Computed values

TiRu2Cu in P4/mmm, on the lattice of TiRu2Al; WC; DOS near E_F (about ±0.2 eV) 1.241 states/eV per atom; average electron speed at the Fermi level 3.109 10⁵ m/s